DFT (r2SCAN) run on Zr5Sn3O in No. 193 (remark: −2.64 eV on another face) finished: E_ads(F) from r2SCAN = -3.039 eV
r2SCANh run on Zn17RhW18N36 in No. 12 finished: calculated VBM–CBM gap = 0.73 eV